Simulation summary

Within PBEsol, an arsenic substitutional on oxygen (As_O) (2-fold site) in wolframite-type indium vanadate (1-in-16 replacement) is found to have a total magnetization of the cell of 1 μ_B and a maximum site-projected spin moment of 0.447 μ_B. Within PBEsol, a neutral chlorine interstitial (Cl_i) in Na2H4AlO4Cl (P4/nmm) (cell size N_atoms = 48) is found to have a total magnetization of the cell of 1 μ_B and a maximum site-projected spin moment of 0.320 μ_B. Within r2SCAN+rVV10, an antimony substitutional on selenium (Sb_Se) (next to 1 Cd, 1 Mg and 2 Zn) in ordered Mg0.25Cd0.25Zn0.5Se (Cm) (1-in-16 replacement) is found to have a total magnetization of the cell of 1 μ_B and a maximum site-projected spin moment of 0.279 μ_B. Within TASK, neutral antisite sodium on the tin sublattice (Na_Sn) (6-fold site) in ordered K0.5Na0.5SnCl3 (R3) (cell size N_atoms = 30) is found to have a total magnetization of the cell of 1 μ_B and a maximum site-projected spin moment of 0.343 μ_B. A rhenium substitutional on copper (Re_Cu) in stannite-type copper zinc germanium selenide (1-in-8 replacement) was studied in PBEsol+SOC (remark: doubtful), where its total magnetization of the cell equals 0.272 μ_B, its maximum site-projected spin moment equals 0.108 μ_B and its max. abs. orbital moment on a single atom equals 0.000 μ_B. Ta substituting for Ge in Gd2GeO5 (P21/c) (1 in 4) was studied in r2SCAN, where its total magnetization of the cell equals 57 μ_B and its maximum site-projected spin moment equals 6.948 μ_B. Within r2SCAN+rVV10, an iron substitutional on silicon (Fe_Si) in SrTiSi2O7 (Cmcm) (1-in-8 replacement) is found to have a total magnetization of the cell of 4 μ_B and a maximum site-projected spin moment of 3.023 μ_B. Within optB88-vdW, a lead substitutional on aluminum (Pb_Al) (site 3 of 3) in aluminum tetraoxycarbide (Cmc2_1) (x_Pb = 6.25%) is found to have a total magnetization of the cell of 1 μ_B and a maximum site-projected spin moment of 0.269 μ_B. A neutral niobium-site vacancy (V_Nb) in barium iron niobate (Fm-3m) (cell size N_atoms = 40) was studied in PBEsol+SOC (remark: not the ground state; doubtful: the moment doesn't fit the electron count, so bands are partly filled on this k-mesh), where its total magnetization of the cell equals 14.31 μ_B, its maximum site-projected spin moment equals 3.237 μ_B and its max. abs. orbital moment on a single atom equals 0.026 μ_B. A ruthenium substitutional on vanadium (Ru_V) (site 3 of 4) in SrV4O10 (P-1) (1-in-8 replacement) was studied in PBEsol, where its total magnetization of the cell equals 5 μ_B and its maximum site-projected spin moment equals 0.915 μ_B. Within PBEsol, Ti substituting for V in LaVO4 (P21/c) (1 in 4) is found to have a total magnetization of the cell of 1 μ_B and a maximum site-projected spin moment of 0.302 μ_B. An indium substitutional on zinc (In_Zn) in ordered Mg0.5Zn0.5S (P-4m2) (1-in-8 replacement) was studied in AM05, where its total magnetization of the cell equals 0.924 μ_B and its maximum site-projected spin moment equals 0.244 μ_B.